DFT results

Calculations on an ordered monolayer of C6H6O (R-OH → RO* + H*, R = phenyl, H* on a surface anion) on uncoated rutile-phase TiO₂(110) with BEEF-vdW on rev-vdW-DF2 geometries (remark: not checked against measurements; sensitive to the slab's thickness; a small difference, which magnifies errors; at one density or more, not every molecule is bonded to the surface; at one density or more, protons moved, so the layer isn't quite the equation's product) yield an energy change per molecule added on taking the packing density from 3.49 to 5.23 per nm² (negative if energy is released) of -0.2 eV.
Calculations on an ordered monolayer of the alcohol C18H38O (R-OH → RO* + ½ H2, R = octadecyl) on unfunctionalized RuAl(110) with r2SCAN+rVV10 on rev-vdW-DF2 geometries (remark: not checked against measurements; r2SCAN+rVV10's magnetism here may be an artefact; a small difference, which magnifies errors) yield an energy change per molecule added on taking the packing density from 3.19 to 3.99 per nm² (negative if energy is released) of -2.9 eV and an energy change per molecule added on taking the packing density from 3.99 to 5.32 per nm² (negative if energy is released) of -2.5 eV.
Calculations on an ordered monolayer of the amine C6H7N (R-NH2 → RNH2*, R = phenyl) on bare Cu(110) with optB88-vdW on rev-vdW-DF2 geometries (remark: not checked against measurements; a thicker slab binds a little more weakly; a small difference, which magnifies errors) yield an energy change per molecule added on taking the packing density from 3.19 to 3.72 per nm² (negative if energy is released) of -1.2 eV and an energy change per molecule added on taking the packing density from 3.72 to 4.46 per nm² (negative if energy is released) of -0.8 eV.
Calculations on an ordered monolayer of the phosphonic acid C6H7O3P (R-PO(OH)2 → RPO3H* + H*, R = phenyl, H* on a surface anion) on bare tetragonal SrTiO3(001), TiO2-ended with optB88-vdW on rev-vdW-DF2 geometries (remark: not checked against measurements; a small difference, which magnifies errors) yield an energy change per molecule added on taking the packing density from 2.20 to 3.30 per nm² (negative if energy is released) of -3.8 eV.
With rev-vdW-DF2, we obtain for an ordered monolayer of the phosphonic acid C7H9O3P (R-PO(OH)2 → RPO3H* + H*, R = benzyl, H* on a surface anion) on uncoated rutile-phase SnO₂(110) (remark: not checked against measurements; sensitive to the slab's thickness; a small difference, which magnifies errors; at one density or more, a proton has passed between the heads, so the equation gives their average form; at one density or more, protons moved, so the layer isn't quite the equation's product) an energy change per molecule added on taking the packing density from 2.33 to 3.11 per nm² (negative if energy is released) of -2.2 eV.
Calculations on an ordered monolayer of the thiol C18H38S (R-SH → RS* + ½ H2, R = octadecyl) on bare TiC(100) with optB88-vdW on rev-vdW-DF2 geometries (remark: not checked against measurements; a small difference, which magnifies errors) yield an energy change per molecule added on taking the packing density from 3.57 to 4.29 per nm² (negative if energy is released) of -1.7 eV and an energy change per molecule added on taking the packing density from 4.29 to 5.36 per nm² (negative if energy is released) of -2.4 eV.
Calculations on an ordered monolayer of the carboxylic acid C12H25NO2 (R-COOH → RCOO* + ½ H2, R = 11-aminoundecyl) on bare Co(0001) substrate with r2SCAN+rVV10 on rev-vdW-DF2 geometries (remark: not checked against measurements; a small difference, which magnifies errors) yield an energy change per molecule added on taking the packing density from 3.81 to 4.76 per nm² (negative if energy is released) of -2.3 eV and an energy change per molecule added on taking the packing density from 4.76 to 5.44 per nm² (negative if energy is released) of -2.0 eV.
Calculations on an ordered monolayer of the thiol C6H5F9S (R-SH → RS* + ½ H2, R = 1H,1H,2H,2H-perfluorohexyl) on unfunctionalized NiAl(110) with rev-vdW-DF2 (remark: not checked against measurements; a small difference, which magnifies errors) yield an energy change per molecule added on taking the packing density from 2.47 to 2.89 per nm² (negative if energy is released) of -1.7 eV and an energy change per molecule added on taking the packing density from 2.89 to 3.46 per nm² (negative if energy is released) of -1.7 eV.